Simulation summary

According to DFT-LDA, a sheet of ZrSeHI has a formation energy per atom of -1.2 eV/atom.
At the r2SCAN+rVV10 level, Ti2Co3Ir3 in R-3m, #166 (1 + 1 superlattice) (remark: doubtful: a missing or small moment may come from starting with too little spin, or none) shows a formation energy per atom of -0.4 eV/atom.
At the SevenNet-l3i5 (machine-learned potential) level, NbPd2 in Immm, #71 shows a formation energy per atom of -0.4 eV/atom.
According to SevenNet-l3i5 (machine-learned potential), LiBa2CuO4 in P4/mmm, #123 has a formation energy per atom of -1.8 eV/atom.
Experiment gives Fe2C (phase not stated) a formation enthalpy of 20.6 kJ/mol (298 K). At the DFT (PBEsol) level, diiron carbide (Fe2C) in Pnnm, #58 shows a formation energy per atom of 0.0 eV/atom.
At the DFT (PBEsol) level, Ir4In3Pb3 in P2/m (1 + 1 superlattice) shows a formation energy per atom of 0.1 eV/atom.
According to DFT (PBEsol), Pd6SnPb in Fm-3m, #225 (1 + 1 superlattice) has a formation energy per atom of -0.4 eV/atom.
According to RPA@r2SCAN, VCoIrSi3 in R3m, #160 (1 + 1 superlattice) has a formation energy per atom of -0.4 eV/atom.
At the PET-MAD-S 1.6 (machine-learned potential) level, magnesium germanium phosphide (MgGeP2) in R3m, #160 shows a formation energy per atom of -0.3 eV/atom.
At the DFT (PBEsol) level, AlInSe2 in Pmmn, #59 (2 + 2 superlattice) shows a formation energy per atom of -0.6 eV/atom.
At the r2SCAN+SOC level, HfZrNb4N2 in P4mm, #99 (1 + 1 superlattice) (remark: doubtful: it includes the strain energy of another functional's geometry) shows a formation energy per atom of -0.9 eV/atom.
In the lab, TlF (rhomb, Pbcm) shows a formation enthalpy of -325.5 kJ/mol (298 K). At the r2SCAN+rVV10 level, thallium(I) fluoride (TlF) in Cmcm, #63 shows a formation energy per atom of -1.9 eV/atom.